First-principles data

formula  space group  expt.  functional  result
hexagonal LuN₃Zn₃  #194  -  hybrid DFT (HSE06)  calculated minimum direct energy gap 1.66 eV; ρ_calc 8.11 g/cm³; energy relative to competing phases 13 meV per atom
tetragonal BMgN₂Na  #119  -  hybrid DFT (HSE06)  calculated minimum direct energy gap 3.83 eV
chalcopyrite CuGaSe2  I-42d  band gap = 1.67 eV (chalcopyrite)  hybrid DFT (HSE06)  calculated minimum direct energy gap 1.35 eV
orthorhombic ClSeTl₃  #63  -  hybrid DFT (HSE06)  calculated minimum direct energy gap 0.96 eV